We ran r²SCAN and r²SCAN+rVV10 on CaYAsSe (R3m, rhombohedral) and found that its highest polar longitudinal frequency is 265 cm-1.